optB86b-vdW+U predicts that Tl2VCl3F3 (Fmm2) (remark: doubtful: it includes the strain energy of another functional's geometry) has a ΔH_mix relative to Tl2VF6 (Fm-3m) and Tl2VCl6 (Fm-3m) of -82.83 meV atom⁻¹.

SCAN+rVV10 gives Tl2VCl5F (I4mm) (remark: doubtful: it includes the strain energy of another functional's geometry) a ΔH_mix relative to Tl2VF6 (Fm-3m) and Tl2VCl6 (Fm-3m) of -28.27 meV atom⁻¹.

DFT-r2SCAN gives Tl2VClF5 (I4mm) (remark: doubtful: the cell and its end members may not have kept one structure) a ΔH_mix relative to Tl2VF6 (Fm-3m) and Tl2VCl6 (Fm-3m) of -1.192 meV atom⁻¹.